Computed values

Q: What does DD-PBE0 on HSE06 geometries give for a W_i center in zinc-blende gallium(III) arsenide (F-43m) (charge +3, spin 3/2, about Td symmetry, nucleus: As with 4 Ga at 2.44 to 2.45 Å, 8.52 Å from the atom with the most spin, mean of 12 alike)?
A: The quadrupole coupling eQVzz/h of ⁷⁵As is 9.05 MHz and the net spin on the atom (in its Voronoi cell) is 0.003 electrons.